First-principles data

Within DFT (PBEsol), the band of the symmetric Si-C stretch of CH3 bonded to Si (one mode per cell) at the reacting site after the step SiMe2(NMe2)2 → SiMe2(NMe2)* + NMe2* on pristine (0001) facet of alpha-Al2O3 (cell area 1.4 nm²) (remark: not checked against measurements; other bonds also changed, which the equation doesn't show; the product may have lower forms; rough, from few k-points) is found to have an IR band intensity per simulation cell (sum over both field directions parallel to the surface) of 190 km/mol.